DFT results

| Formula | Case | Method | Remark | Result |
|---|---|---|---|---|
| α-quartz SiO2(10-10) with 7.6 vicinal silanols per nm² | reaction O-H* + HfCl4 → O-HfCl3* + HCl (first ligand exchange), 1.31 nm² cell | rev-vdW-DF2//r2SCAN+rVV10 | r2SCAN+rVV10 missed its lab check on barriers; a lower path may exist | barrier height referenced to the adsorbed state 0.71 eV; apparent activation energy (TS relative to the separated reactants) -0.07 eV; energy barrier of the reverse surface reaction, from adsorbed products 0.11 eV; energetic span of the reaction path, desorption included (largest rise from any state to a later one) 0.71 eV |
| β-Si$_{3}$N$_{4}$(0001) at surface densities of 6.0 F nm⁻² and 6.0 NH nm⁻² | etch step (*N)2(*NH)SiF + CH3F(g) → (*N)2SiF2 + *NH(CH3) (CH3F breaking the Si-N back bond (to *NH)), periodic slab with a lateral area of 1.50 nm² | RPBE//r2SCAN+rVV10 | r2SCAN+rVV10 missed its lab check on barriers; a lower path may exist | E$_{act}$ (adsorbed reactants → TS) 4.00 eV; E(TS) − E(separated reactants) 4.08 eV; ΔE‡_rev (from an intermediate) 1.90 eV; effective barrier (largest energy rise from an earlier to a later state along the pathway) 4.08 eV |
| dimer-reconstructed clean (100) surface of germanium, p(2×2) with buckled dimers | etch step (*Ge)2(*GeBr)GeBr → (*Ge)2GeBr2 + *Ge (Br moving from its neighbour; once the site has reacted with 1 Br2), lateral cell area of 1.28 nm² | HSE06-D3(BJ)//r2SCAN+rVV10 | r2SCAN+rVV10 missed its lab check on barriers; other bonds change too; the saddle covers only part of the step; the saddle may be that of another motion | E$_{a}$ 0.96 eV |
| hydroxylated monoclinic ZrO$_{2}$($\bar{1}$11) facet bearing 4.5 bridging OH groups per square nanometer | reaction O-H* + butanal → O-(butanal·H)*, lateral cell area: 1.33 nm² | ωB97M-V//r2SCAN+rVV10 | r2SCAN+rVV10 missed its lab check on barriers; includes a rearrangement of the surface | surface reaction barrier starting from the adsorbed state 0.75 eV |
| stepped Si(001)-(2×1) with rebonded SB steps, H-terminated except at the reaction site | reaction SiH3CH3(g) → SiH2CH3* + H* (dissociative adsorption; SiH2CH3 goes to the Ge atom and H to the Si atom) at two neighbouring rebonded atoms at a step's foot (bare Si and bare Ge), 4.73 nm² slab cell | RPBE//r2SCAN+rVV10 | r2SCAN+rVV10 missed its lab check on barriers | barrier height referenced to the adsorbed state 0.10 eV; apparent activation energy (TS relative to the separated reactants) 0.04 eV; activation energy of the reverse reaction 1.82 eV |
| 2×1-reconstructed Si(100) with both atoms of each dimer terminated by one H apiece | reaction Si-H* + Ru(PhEt)(Et-chd) → Si-Ru(PhEt)(Et-chd·H)* (Ru(PhEt)(Et-chd) = (1-ethyl-1,4-cyclohexadiene)(ethylbenzene)ruthenium), lateral cell area: 1.18 nm² | rev-vdW-DF2//r2SCAN+rVV10 | r2SCAN+rVV10 missed its lab check on barriers; a lower path may exist; crowded by its periodic images | surface reaction barrier starting from the adsorbed state 1.33 eV; apparent barrier (transition state vs. separated reactants) 0.71 eV |
| bare TiN(100) | reaction Ru(PhEt)(Et-chd) → Ru(PhEt)* + Et-chd* (Ru(PhEt)(Et-chd) = (1-ethyl-1,4-cyclohexadiene)(ethylbenzene)ruthenium) at a full inhibitor layer of bis(dimethylamino)dimethylsilane (bound by SiMe2(NMe2)2 → SiC4H12N* + C2H6N*; 1.1 per nm²), 1.78 nm² cell | optB88-vdW//r2SCAN+rVV10 | not checked against measurements; a spectator ligand has slipped on or left its metal; a structure isn't fully relaxed; from a constrained structure, not a true saddle; its electronic state is in doubt | surface reaction barrier starting from the adsorbed state 2.63 eV |
| surface-fluorinated bixbyite In$_{2}$O$_{3}$(111) (F coverage: 3.4 atoms/nm²) | ligand transfer F* + SOCl2 → Cl* + SOFCl, which hands Cl to a top In atom (originally bonded to 3 O and 3 F), lateral cell area of 1.78 nm² | rev-vdW-DF2//r2SCAN+rVV10 | r2SCAN+rVV10 missed its lab check on barriers; a higher saddle may lie on the way; the barrier may be largely the molecule's release from another site | E(TS) − E(adsorbed state) 1.23 eV; energy of the transition state relative to the isolated reactants 0.51 eV; transition-state energy relative to the adsorbed products 0.05 eV |
| amorphous Si$_{44}$O$_{66}$ (SiOₓ, x = 1.5) | reaction Si-Si + NH3 → Si-NH2 + H-Si of one molecule with one Si-Si bond, at a 2.33 Å bond chosen as representative, where the Si under attack is bound to 3 O and 1 Si and the departing Si to 1 O and 3 Si, the latter's back bonds at 104°, 108° and 114° to the bond | PBE0-D3(BJ) on r2SCAN+rVV10 geometries | barely checked against measurements; the glass is a bond-switching model; other bonds change too; probably about 0.2 eV too low, to judge by coupled cluster on molecules; the highest of 2 saddles; includes the molecule's move from another atom, where it may react more easily | energy barrier relative to the most stable pre-reaction complex at the bond 2.84 eV |
| amorphous Al$_{2}$O$_{3}$ with 7.2 OH/nm² | reaction [C5H7O2]* + Mo(NtBu)2(NMe2)2 → NMe2* + [C5H7O2]Mo(NtBu)2(NMe2)* (Mo(NtBu)2(NMe2)2 = bis(tert-butylimido)bis(dimethylamido)molybdenum) at a full inhibitor layer of acetylacetone (enol) (bound by Hacac + OH* → C5H7O2* + H2O; 3.6 per nm²), less one molecule per cell,, lateral cell area: 1.11 nm² | HSE06-D3(BJ)//r2SCAN+rVV10 | not checked against measurements; a lower path may exist; crowded by its periodic images; one patch of a glass that a learned potential made; the slab has a lower form | surface reaction barrier starting from the adsorbed state 2.98 eV |
| clean anatase TiO$_{2}$(101) | etch step (*Cl)2(*O)(*OH)TiCl2 → the surface without it + TiCl4(g) (TiCl4 leaving; once the site has reacted with 4 HCl), lateral cell area of 1.16 nm² | rev-vdW-DF2//r2SCAN+rVV10 | not checked against measurements; the saddle covers only part of the step; the saddle may be that of another motion | E$_{a}$ 0.93 eV; transition-state energy relative to the adsorbed products 0.05 eV; effective barrier including desorption, defined as the largest rise from any state to a later state 1.38 eV |
| W(110) with 0.9×10¹⁴ cm⁻² F adsorbed on the terrace | etch step *WO + *F → WOF(g) (the W is an adatom, and takes F from the terrace), lateral cell area of 1.13 nm² | r2SCAN+rVV10 | not checked against measurements | E$_{a}$ 1.06 eV; transition-state energy relative to the adsorbed products 2.09 eV |
| otherwise H-covered 4H-SiC(0001) with bilayer steps | reaction C2H2(g) → C2H2* (addition to dangling bonds; one C atom bonds to each site) at an atom of a step's edge and a top atom bonded to it (bare C and bare Si), 2.62 nm² cell | rev-vdW-DF2//r2SCAN+rVV10 | r2SCAN+rVV10 missed its lab check on barriers | barrier height referenced to the adsorbed state 0.05 eV; apparent activation energy (TS relative to the separated reactants) -0.49 eV; activation energy of the reverse reaction 2.37 eV |
| chlorine-terminated m-HfO$_{2}$($\bar{1}$11) with a Cl surface density of 9.2 nm⁻² | ligand transfer Cl* + CH3COOH → CH3COO* + HCl, which hands CH3COO to a top Hf atom (originally bonded to 4 O and 3 Cl), lateral cell area of 1.31 nm² | HSE06-D3(BJ)//r2SCAN+rVV10 | r2SCAN+rVV10 missed its lab check on barriers; includes the strain of a crowded layer | E(TS) − E(adsorbed state) 1.34 eV; energy of the transition state relative to the isolated reactants 0.70 eV; effective barrier including desorption, defined as the largest rise from any state to a later state 1.34 eV |
| clean Si$_{0.75}$Ge$_{0.25}$(001)-(2×1) with a$_{in}$-plane = a_Si (ε = −1.0%) | reaction As (adatom) + Si (top layer) → As (top layer) + Si (adatom) (an adatom's exchange into the top layer), 2.36 nm² slab cell | HSE06-D3(BJ)//r2SCAN+rVV10 | not checked against measurements; a bare dimer is flat rather than buckled in some state; one random arrangement of the alloy | E$_{a}$ 1.60 eV; activation energy of the reverse reaction 1.31 eV |